amorphous InGaZnO4, O atom (bonded to 1 In, 1 Ga and 2 Zn; to 1 Ga and 3 Zn without the defect; 2.18 Å from the defect) at an O vacancy (charge +2; the missing O was bonded to 2 In, 1 Ga and 1 Zn; nearest metals In at 2.3 Å, In at 2.3 Å, Zn at 2.5 Å, Ga at 2.9 Å and Ga at 3.2 Å); HSE06 on r2SCAN geometries (remark: such values missed their lab check; a learned potential made the glass); NQCC C_Q for ¹⁷O 2.87 MHz